Computed values

When orthorhombic BaLaCuSe₂S in Cmcm, #63 is calculated with r²SCAN with spin–orbit coupling, the valence split off energy is 0.086 eV, the valence spin splitting is 0.00 meV, the valence spin splitting coefficient α is 0.00 eV Å, the conduction spin splitting is 0.00 meV and the conduction spin splitting coefficient α is 0.00 eV Å.
We ran r2SCAN on trigonal Zr₃RuCu₂ in P3̄m1, #164 and found that its width of hyperbolic range is 0.00 eV and its mean interband ε2 from 800 to 2500 nm is 43.
When Ba3Pd2O7 in I4/mmm is calculated with HSE06, the calculated band gap is 0.0 eV.
When trigonal K₃Mg₂CdCl₉ in P3̄m1, #164 is calculated with r²SCAN+rVV10, the energy above hull is 40 meV/atom, the cohesive energy is 3.40 eV/atom and the density is 2.63 g/cm³.
We ran r²SCAN+rVV10 on Ra(OH)Br·2H2O in P4/nmm and found that its mean Bader charge (Ra) is 1.65 e, its mean Bader charge (O) is -1.32 e, its mean Bader charge (H) is 0.62 e and its mean Bader charge (Br) is -0.80 e.
When tetragonal SrRh₂GeAs in I4mm, #107 is calculated with r2SCAN, the quadrupole coupling size (As) is 40.6 MHz and the highest NQR line (As) is 20.3 MHz.
We ran r2SCAN on monoclinic Mg₂AgAuAs₂ in Pm, #6 and found that its nearest neighbours (Mg–Au) is 2.67 Å, its nearest neighbours (Ag–As) is 2.68 Å, its nearest neighbours (Au–As) is 2.69 Å and its nearest neighbours (Mg–Ag) is 2.70 Å.
When monoclinic Zn₂MnSiO₄(OH)₂ in P2₁/c, #14 is calculated with r²SCAN+U, the field gradient Vzz (Mn) is 2.74 ×10²¹ V/m², the field gradient's asymmetry (Mn) is 0.46, the quadrupole coupling size (Mn) is 21.9 MHz, the highest NQR line (Mn) is 6.32 MHz, the field gradient Vzz (Si) is 0.78 ×10²¹ V/m² and the field gradient's asymmetry (Si) is 0.34.